First-principles data

Q: What does RPBE give for diffusion of the pair of substitutional S and a vacancy on Ti sites along the (011) twin boundary in C54 TiSi2 (cell setting with a < b < c) (remark: not checked against measurements; a path might leave an antisite behind; the defect's lowest form includes an antisite, and might come apart)?
A: The lowest-direction migration energy relative to bulk is 0.03 eV and the migration barrier in the easiest direction minus the bulk's, plus the segregation energy is -0.76 eV.